La17Sc15O48 (P-1) by r²SCAN, of the electrons alone, at long wavelengths => refractive index n 2.149, linear birefringence 0.046
KBS2O8 (P4/ncc) by r²SCAN, of the electrons alone, at long wavelengths => refractive index n 1.540, linear birefringence 0.026
β-Ca2SiO4 (P2_1/c) by r²SCAN, of the electrons alone, at long wavelengths => refractive index n 1.760, linear birefringence 0.027 [experiment: refractive index = 1.715 (β (larnite), at 589 nm), size of the birefringence = 0.016 (β)]
Mg9Se8I2 (P-3m1) by r²SCAN, of the electrons alone, at long wavelengths => refractive index n 2.314, linear birefringence 0.090
NaLi2GaF6 (R3) by r²SCAN, of the electrons alone, at long wavelengths => refractive index n 1.419, linear birefringence 0.004
Ba3ZnO4 (R3m) by r²SCAN, of the electrons alone, at long wavelengths => refractive index n 1.938, linear birefringence 0.049
La3AgSnS7 (P6_3) by r²SCAN, of the electrons alone, at long wavelengths => refractive index n 2.612, linear birefringence 0.011
Na2Tl2SiSe4 (C2/c) by r²SCAN, of the electrons alone, at long wavelengths => refractive index n 2.424, linear birefringence 0.315
BiPaO4 (P4/nmm) by r²SCAN, of the electrons alone, at long wavelengths => refractive index n 2.474, linear birefringence 0.004
RbBF4 (F-43m) by r²SCAN, of the electrons alone, at long wavelengths => refractive index n 1.322, linear birefringence 0.000 [experiment: RbBF4 (Pnma): refractive index = 1.333 (at 589 nm)]
LaBN2 (P-6) by r²SCAN, of the electrons alone, at long wavelengths => refractive index n 2.396, linear birefringence 0.055
K2Pb2O3 (I2_13) by r²SCAN, of the electrons alone, at long wavelengths => refractive index n 2.165, linear birefringence 0.000